{"compound": "isolated slab with 12 metal-atom layers built from bulk ferroelectric Pca21 HfO2 in the (001) orientation", "system": "polar axis c, with 2 H2O taken up on each face and 1 × (H⁺ taken off on the positive face and H⁺ added on the negative face) per 26 Å² cell", "method": "r2SCAN+rVV10", "remark": "not checked against measurements; sensitive to the arrangement of H; the k-mesh can miss a band edge", "χ (bulk CBM, P⁺ surface) [eV]": 1.34, "electron affinity of the P− face measured from the bulk E_C [eV]": 0.03}
{"compound": "freestanding (-101)-oriented monoclinic Hf0.5Zr0.5O2 (P21/c) thin film with a thickness of 8 cation layers", "system": "Hf and Zr in alternate planes, with 3 × (O replaced by NH) on each face per 35 Å² cell", "method": "r2SCAN+rVV10", "remark": "not checked against measurements; sensitive to the arrangement of H; the k-mesh can miss a band edge", "electron affinity from the bulk CBM, averaged over both surfaces [eV]": 1.20}
{"compound": "isolated slab with 6 metal-atom layers built from bulk ferroelectric Pca21 ZrO2 in the (010) orientation", "system": "polar axis c, at -3% biaxial strain, bare", "method": "HSE06 on r2SCAN+rVV10 geometries", "remark": "not checked against measurements; the k-mesh can miss a band edge", "electron affinity (E_vac − bulk E_C), higher-E_vac face [eV]": 3.08, "electron affinity (EA) based on the bulk conduction band edge, on the side where the vacuum level is lower [eV]": 3.03}